crystal & space group & case & method & remark & result \\
\hline
(010)-oriented GeSi$_2$N$_4$ surface & P2$_1$/m & 7.5 Å thick layer & PBE & - & average nearest-neighbor distance ⟨d$_{NN}$⟩ 1.723 Å; slab thickness between the outermost nuclei 6.575 Å; shortest nearest-neighbor distance 1.620 Å \\
gallium antimonide & - & slab model of the (10$\bar{1}$0) surface, thickness ~8 Å, P replacing the outermost Sb atoms & PBEsol & - & average nearest-neighbor distance ⟨d$_{NN}$⟩ 2.418 Å; thickness between the outermost atoms 4.715 Å; distance from a substituted site to the nearest host atom in the film 2.277 Å \\
SnZrSSe$_3$ & Cm & isolated sheet, thickness 1 layer & PBE+D3(BJ) & - & average nearest-neighbor distance ⟨d$_{NN}$⟩ 2.630 Å; thickness between the outermost atoms 3.542 Å; lattice parameter along the a axis 3.762 Å; length of lattice vector b 13.01 Å \\
(10$\bar{1}$0)-oriented Hf$_2$CN surface & P$\bar{3}$m1 & 5.5 Å thick layer & PBEsol & - & average nearest-neighbor distance ⟨d$_{NN}$⟩ 2.186 Å; slab thickness between the outermost nuclei 4.102 Å; shortest nearest-neighbor distance 2.162 Å \\
Cs2WCl6 & - & (110) film, about 7 Å thick, with Br for the outermost Cl & PBEsol & - & average nearest-neighbor distance ⟨d$_{NN}$⟩ 2.647 Å; thickness between the outermost atoms 7.149 Å; distance from a substituted site to the nearest host atom in the film 2.492 Å \\
CuRu3 & Pm-3m & (111) surface, 6.5 Å film & PBEsol & - & average nearest-neighbor distance ⟨d$_{NN}$⟩ 2.596 Å; slab thickness between the outermost nuclei 4.282 Å; shortest nearest-neighbor distance 2.586 Å \\
Na2LiSn & P63/mmc & (10-10) surface, 13.0 Å film & PBE & - & average nearest-neighbor distance ⟨d$_{NN}$⟩ 2.942 Å; slab thickness between the outermost nuclei 11.00 Å; shortest nearest-neighbor distance 2.685 Å \\
SnSSe & Cm & isolated sheet, 2-layer stack & PBE+D3(BJ) & - & average nearest-neighbor distance ⟨d$_{NN}$⟩ 2.633 Å; thickness between the outermost atoms 9.232 Å; mean interlayer distance 5.968 Å \\
PdLi & - & slab model of the (11$\bar{2}$0) surface, thickness ~10 Å, Ag replacing the outermost Li atoms & PBEsol & - & average nearest-neighbor distance ⟨d$_{NN}$⟩ 2.551 Å; thickness between the outermost atoms 8.638 Å; distance from a substituted site to the nearest host atom in the film 2.657 Å \\
Sn$_2$GeSe$_6$ & C2/m & isolated sheet, 2-layer stack & PBE+D3(BJ) & - & average nearest-neighbor distance ⟨d$_{NN}$⟩ 2.644 Å; thickness between the outermost atoms 9.194 Å; mean interlayer distance 5.941 Å \\
Zn2AsBr & R3m & (11-20) surface, 4.0 Å film & LDA & - & average nearest-neighbor distance ⟨d$_{NN}$⟩ 2.337 Å; slab thickness between the outermost nuclei 2.983 Å; shortest nearest-neighbor distance 2.302 Å \\
(11$\bar{2}$0)-oriented CoPtOSe surface & R3m & 7.7 Å thick layer & PBEsol & - & average nearest-neighbor distance ⟨d$_{NN}$⟩ 2.006 Å; slab thickness between the outermost nuclei 6.734 Å; shortest nearest-neighbor distance 1.819 Å \\
fcc Ca & Fm-3m & (110) surface, 5.9 Å film & PBE & - & average nearest-neighbor distance ⟨d$_{NN}$⟩ 3.770 Å; slab thickness between the outermost nuclei 3.723 Å; shortest nearest-neighbor distance 3.723 Å \\
(100)-oriented ordered Mg$_{0.2}$Zn$_{0.8}$S surface & I$\bar{4}$ & 17.1 Å thick layer & PBEsol & - & average nearest-neighbor distance ⟨d$_{NN}$⟩ 2.276 Å; slab thickness between the outermost nuclei 16.87 Å; shortest nearest-neighbor distance 2.123 Å \\
W$_3$Se$_4$S$_2$ & - & isolated sheet & r2SCAN & - & average nearest-neighbor distance ⟨d$_{NN}$⟩ 2.464 Å; thickness between the outermost atoms 3.426 Å; lattice parameter along the a axis 5.661 Å; mean nearest-neighbour (NN) distance of sulfur for a coordination number of 3 2.405 Å; mean nearest-neighbour (NN) distance of selenium for a coordination number of 3 2.539 Å \\
(11$\bar{2}$0)-oriented MoW$_2$Nb$_3$ surface & P3m1 & 6.8 Å thick layer & PBE & - & average nearest-neighbor distance ⟨d$_{NN}$⟩ 2.735 Å; slab thickness between the outermost nuclei 4.643 Å; shortest nearest-neighbor distance 2.699 Å \\
(010)-oriented Cu$_3$Ni surface & C2/m & 3.8 Å thick layer & PBEsol & - & average nearest-neighbor distance ⟨d$_{NN}$⟩ 2.399 Å; slab thickness between the outermost nuclei 2.418 Å; shortest nearest-neighbor distance 2.248 Å \\
(110)-oriented B2 MnNi surface & Pm$\bar{3}$m & 8.1 Å thick layer & PBEsol & - & average nearest-neighbor distance ⟨d$_{NN}$⟩ 2.436 Å; slab thickness between the outermost nuclei 6.225 Å; shortest nearest-neighbor distance 2.378 Å \\
(11$\bar{2}$0)-oriented SnSi$_4$C$_3$Ge$_2$ surface & R3m & 5.3 Å thick layer & PBE & - & average nearest-neighbor distance ⟨d$_{NN}$⟩ 2.025 Å; slab thickness between the outermost nuclei 4.884 Å; shortest nearest-neighbor distance 1.543 Å \\
(110)-oriented B1 barium sulfide surface & - & 13.3 Å thick layer & LDA & - & average nearest-neighbor distance ⟨d$_{NN}$⟩ 3.041 Å; slab thickness between the outermost nuclei 10.93 Å; shortest nearest-neighbor distance 3.008 Å \\
Au2InSnSb2 & R3m & (11-20) surface, 4.8 Å film & PBE & - & average nearest-neighbor distance ⟨d$_{NN}$⟩ 2.788 Å; slab thickness between the outermost nuclei 3.209 Å; shortest nearest-neighbor distance 2.760 Å \\
(101)-oriented bismuth oxyselenide surface & I4/mmm & 3.7 Å thick layer & r2SCAN & - & average nearest-neighbor distance ⟨d$_{NN}$⟩ 2.275 Å; slab thickness between the outermost nuclei 1.926 Å; shortest nearest-neighbor distance 2.105 Å \\
antimony & - & slab model of the (0001) surface, thickness ~15 Å, Ge replacing the outermost Sb atoms & PBEsol & - & average nearest-neighbor distance ⟨d$_{NN}$⟩ 2.848 Å; thickness between the outermost atoms 12.48 Å; distance from a substituted site to the nearest host atom in the film 2.758 Å \\
(100)-oriented cerium nickel borocarbide surface & I4/mmm & 5.4 Å thick layer & PBEsol & - & average nearest-neighbor distance ⟨d$_{NN}$⟩ 1.830 Å; slab thickness between the outermost nuclei 3.734 Å; shortest nearest-neighbor distance 1.460 Å \\
(010)-oriented marcasite iron(II) disulfide surface & Pnnm & 5.4 Å thick layer & PBE & doubtful & average nearest-neighbor distance ⟨d$_{NN}$⟩ 2.176 Å; slab thickness between the outermost nuclei 4.094 Å; shortest nearest-neighbor distance 2.145 Å \\
Ti & Fm-3m & (110) surface, 12.9 Å film & PBEsol & - & average nearest-neighbor distance ⟨d$_{NN}$⟩ 2.785 Å; slab thickness between the outermost nuclei 11.22 Å; shortest nearest-neighbor distance 2.733 Å \\
ordered In$_{0.5}$Ga$_{0.5}$S & - & isolated sheet & PBEsol & - & average nearest-neighbor distance ⟨d$_{NN}$⟩ 2.366 Å; thickness between the outermost atoms 4.948 Å; lattice parameter along the a axis 3.683 Å; length of lattice vector b 6.416 Å; mean nearest-neighbour (NN) distance of gallium for a coordination number of 4 2.400 Å; mean nearest-neighbour (NN) distance of indium for a coordination number of 4 2.545 Å \\
(110)-oriented NiCoW$_2$ surface & Pmmm & 8.6 Å thick layer & PBEsol & - & average nearest-neighbor distance ⟨d$_{NN}$⟩ 2.531 Å; slab thickness between the outermost nuclei 6.392 Å; shortest nearest-neighbor distance 2.501 Å \\
Ru2Al3 & I4/mmm & (001) surface, 14.3 Å film & PBE & - & average nearest-neighbor distance ⟨d$_{NN}$⟩ 2.543 Å; slab thickness between the outermost nuclei 12.61 Å; shortest nearest-neighbor distance 2.489 Å \\
In2GaAl2P5 & R3m & (11-20) surface, 8.0 Å film & PBE & - & average nearest-neighbor distance ⟨d$_{NN}$⟩ 2.395 Å; slab thickness between the outermost nuclei 6.846 Å; shortest nearest-neighbor distance 2.328 Å \\
ReW & - & slab model of the (010) surface, approximately 9 Å thick, {110} in cubic notation, with ruthenium replacing the outermost rhenium & PBE & - & average nearest-neighbor distance ⟨d$_{NN}$⟩ 2.668 Å; thickness between the outermost atoms 6.610 Å; distance from a substituted site to the nearest host atom in the film 2.666 Å \\
zirconium dioxide & - & slab model of the (100) surface, thickness ~10 Å, S replacing the outermost O atoms & PBEsol & - & average nearest-neighbor distance ⟨d$_{NN}$⟩ 2.109 Å; thickness between the outermost atoms 10.97 Å; distance from a substituted site to the nearest host atom in the film 2.419 Å \\